Simulation summary

| compound | system | method | remark | result |
|---|---|---|---|---|
| adsorbate-free Ta(110) surface | ordered monolayer of the phosphonic acid C11H23O3P (R-PO(OH)2 → RPO3H* + ½ H2, R = undec-10-enyl), Γ = 3.72 molecules nm⁻², 2/cell | r2SCAN+rVV10 on rev-vdW-DF2 geometries | this kind of calculation missed its lab check; such changes were mostly too negative | coating-induced work function change -2.28 eV |
| adsorbate-free Pd(111) surface | ordered monolayer of the phosphonic acid C12H27O3P (R-PO(OH)2 → RPO3H* + ½ H2, R = dodecyl), Γ = 4.36 molecules nm⁻², 2/cell | optB88-vdW on rev-vdW-DF2 geometries | this kind of calculation missed its lab check; r2SCAN+rVV10's magnetism here may be an artefact; such changes were mostly too negative; noisy by about 0.05 eV; without spin, though the layer may be magnetic | coating-induced work function change -1.56 eV |
| adsorbate-free Pt(111) surface | ordered monolayer of the carboxylic acid C7H5F9O2 (R-COOH → RCOO* + ½ H2, R = 1H,1H,2H,2H-perfluorohexyl), Γ = 2.5 molecules nm⁻², 1/cell | BEEF-vdW on rev-vdW-DF2 geometries | this kind of calculation missed its lab check; such changes were mostly too negative | coating-induced work function change -0.03 eV |
| clean rutile TiO2(110) | ordered monolayer of the phosphonic acid C11H25O4P (R-PO(OH)2 → RPO3H* + H*, R = 11-hydroxyundecyl, H* on a surface anion), Γ = 5.23 molecules nm⁻², 2/cell | rev-vdW-DF2 | this kind of calculation missed its lab check; sensitive to the slab's thickness; such changes were mostly too negative; not every molecule is bonded to the surface; protons moved, so the layer isn't quite the equation's product | coating-induced vacuum level shift without band bending -0.24 eV |
| clean NiAl(110) | ordered monolayer of the thiol C11H22S (R-SH → RS* + ½ H2, R = undec-10-enyl), Γ = 4.33 molecules nm⁻², 1/cell | rev-vdW-DF2 | this kind of calculation missed its lab check; such changes were mostly too negative | coating-induced work function change -0.96 eV |
| bare monoclinic HfO2(001) | ordered monolayer of the phosphonic acid C11H23O3P (R-PO(OH)2 → RPO3H* + H*, R = undec-10-enyl, H* on a surface anion), 2.53 molecules per nm², 2 per cell | r2SCAN+rVV10 on rev-vdW-DF2 geometries | this kind of calculation missed its lab check; such changes were mostly too negative; the surface may rebuild to a lower form; protons moved, so the layer isn't quite the equation's product; includes a rearrangement of the surface | coating-induced vacuum level shift without band bending -1.88 eV |
| adsorbate-free Ir(111) surface | ordered monolayer of the phosphonic acid C2H7O3P (R-PO(OH)2 → RPO3H* + ½ H2, R = ethyl), Γ = 5.24 molecules nm⁻², 1/cell | rev-vdW-DF2 | this kind of calculation missed its lab check; such changes were mostly too negative | coating-induced work function change -2.82 eV |
| bare Ag(111) | ordered monolayer of the amine C18H39N (R-NH2 → RNH2*, R = octadecyl), 5.56 molecules per nm², 2 per cell | optB88-vdW on rev-vdW-DF2 geometries | this kind of calculation missed its lab check; such changes were mostly too negative; noisy by about 0.05 eV; not every molecule is bonded to the surface | coating-induced work function change -1.84 eV |
| adsorbate-free Al(111) surface | ordered monolayer of the phosphonic acid C7H9O3P (R-PO(OH)2 → RPO3H* + ½ H2, R = benzyl), Γ = 4.15 molecules nm⁻², 2/cell | BEEF-vdW on rev-vdW-DF2 geometries | this kind of calculation missed its lab check; such changes were mostly too negative; a thicker slab binds a little more weakly | coating-induced work function change -1.55 eV |
| adsorbate-free Au(111) surface | ordered monolayer of the phosphonic acid C18H39O3P (R-PO(OH)2 → RPO3* + H2, R = octadecyl), Γ = 3.92 molecules nm⁻², 2/cell | optB88-vdW on rev-vdW-DF2 geometries | this kind of calculation missed its lab check; such changes were mostly too negative; noisy by about 0.05 eV; without the herringbone reconstruction | coating-induced work function change 0.08 eV |
| bare TiC(100) | ordered monolayer of the thiol C12H26S (R-SH → RS* + ½ H2, R = dodecyl), 4.29 molecules per nm², 2 per cell | rev-vdW-DF2 | this kind of calculation missed its lab check; such changes were mostly too negative | coating-induced work function change -0.82 eV |
| diamond(111) fully terminated by H, one H per top-layer C atom | ordered monolayer of the alkyne C12H5F17 (C-H* + R-C≡CH → C-CH=CHR*, R = 1H,1H,2H,2H-perfluorodecyl), Γ = 2.61 molecules nm⁻², 1/cell | optB88-vdW on rev-vdW-DF2 geometries | this kind of calculation missed its lab check; such changes were mostly too negative | coating-induced vacuum level shift without band bending 0.19 eV |